According to DD-RSH-CAM, lithium replacing indium (Li<sub>In</sub>) in ZnInGaO<sub>4</sub> [No. 160] (remark: this charge state isn't settled) has a Li displacement from the ideal lattice site, charge state +1 of 0.93 Å, a closest lithium–oxygen distance, charge state 0 of 1.91 Å and a Li displacement from the ideal lattice site, charge state 0 of 0.85 Å.